Computed values

CuCo<sub>4</sub> (I4/m, #87) by BEEF-vdW (remark: doubtful: it includes the strain energy of another functional's geometry) → enthalpy of formation 0.12 eV/atom
MnGaAl<sub>3</sub> (Imma, #74), ferromagnetic configuration by PBEsol → cell length a 4.885 angstrom, lattice parameter b 9.639 angstrom, length of lattice vector c 6.441 angstrom, ρ 4.503 g/cc, mean distance to the closest neighbouring atom 2.438 angstrom
MnFe<sub>3</sub>Ni<sub>12</sub> (P4/mmm, #123), uniaxial [110] strain of +0.5% by MEAM (force field) → strain energy per atom 0.205 meV per atom, σ (uniaxial, tension positive) 1.159 GPa
YRu<sub>2</sub>Zn<sub>3</sub> (P6/mmm, #191) by PBEsol → softest optical mode frequency at q = 0 (negative if unstable) 84.41 1/cm